1. β-silicon carbide, Cd on the Si site, charge +1, 3 unpaired electrons, no free-carrier scattering: PBEsol (partly with r²SCAN force constants) + T-matrix and Boltzmann transport (remark: the same calculation in r2SCAN missed its lab check on dopants that give free carriers; the defect's scattering is probably a little low; leaves out scattering by the defect's spin or reorientation; may not be converged in the phonon mesh; rough, as it's largely extrapolated to long waves; from a small supercell, whose images affect the defect strongly; sensitive to a small gap between the defect's levels) phonon thermal conductivity at 300 K and a defect density of 1 × 10²¹ cm⁻³ 55.7 W m⁻¹ K⁻¹